Simulation summary

1. Na₂AcYS₄ (P2/m), As-for-S substitution (next to 2 Ac, 3 Na and 1 Y), 1/16 substitution: vdW-DF2 (remark: doubtful: differences from other cells or methods may come from unequal k-meshes, smearings or other settings) largest on-site spin moment 0.303 μB
2. TaRuSi (Pnma), (010) surface, 3.8 Å film: DFT-r2SCAN WF 4.68 eV
3. Zr₄O (Pm3̄m), S-for-O substitution, 1/7 substitution: DFT-PBEsol mean density of states in a window of roughly ±0.4 eV centred on E_F 0.824 states/eV per atom
4. YZrAs (I4/mmm), neutral Y self-interstitial, 30-atom host supercell: DFT-PBEsol mean density of states in a window of roughly ±0.4 eV centred on E_F 0.725 states/eV per atom
5. (101̄0)-oriented LaIr surface (P6₃/mmc), 7.7 Å thin film: DFT-r2SCAN mean density of states in a window of roughly ±0.2 eV centred on E_F 0.441 states/eV per atom
6. Zr2SeS (Imma): MACE-MPA-0 (machine-learned potential) E_form -1.32 eV atom⁻¹
7. Cd5S3Se2 (C2), neutral S interstitial, 30-atom cell: GW (G₀W₀@r2SCAN) calculated largest gap near E_F 1.380 eV, calculated energy separation between the highest filled and lowest empty states 1.380 eV
8. Zr₂Sn₂PtS₁₀ (P3m1), neutral vacant S site (site 7 of 10), supercell size: 45 atoms, reference: pure elements: HSE06+D3(BJ) (remark: doubtful: it includes the strain energy of another functional's geometry) defect formation enthalpy ΔH_f 2.09 eV
9. CaPt3PdB (P6/mmm), Cu substituting for Pd, 1 in 6: PET-OMAD-S (machine-learned potential) energy of substitution 0.11 eV
10. Zr4PtCu (I422), (100) surface, 13.3 Å film: DFT-HSE06 WF 3.23 eV
11. PdNiAuIn2 (P3m1), neutral Au-on-Ni antisite (next to 1 Au, 7 In and 3 Ni), 30-atom cell, from the pure elements: BEEF-vdW (remark: doubtful: it includes the strain energy of another functional's geometry) defect formation enthalpy ΔH_f 0.34 eV
12. Y₂ScGa₉ (P4/mmm), neutral Y self-interstitial, 24-atom host supercell: EV93 mean density of states in a window of roughly ±0.4 eV centred on E_F 0.406 states/eV per atom